Calculated properties

amorphous InGaZnO<sub>4</sub> generated with a cooling rate of 3 K/ps, O atom (bonded to 2 In and 1 Ga at 1.84 to 2.04 Å), undefected host, quenched structure no. 1 | r2SCAN with semicore states (remark: such values missed their lab check; a learned potential made the glass) | quadrupole coupling C_Q of ¹⁷O: 5.18 MHz